First-principles data

When antipolar orthorhombic (Pbca) HfO2 doped with 12.5 cat.% Sn (no applied stress, one SQS realization with cell contents Hf28Sn4O64) is calculated with r²SCAN+rVV10 (remark: not checked against measurements), the shortest lattice parameter of the pseudocubic cell is 4.991 Å, the intermediate edge length of the pseudocubic cell is 5.048 Å and the longest pseudocubic lattice constant is 5.214 Å.
We ran r²SCAN+rVV10 on titanium-doped ZrO2, monoclinic P21/c polymorph, 9.38% cation-site doping (no applied stress, one SQS realization with cell contents Zr29Ti3O64) (remark: not checked against measurements) and found that its shortest lattice parameter of the pseudocubic cell is 5.101 Å, its intermediate edge length of the pseudocubic cell is 5.198 Å and its longest pseudocubic lattice constant is 5.283 Å.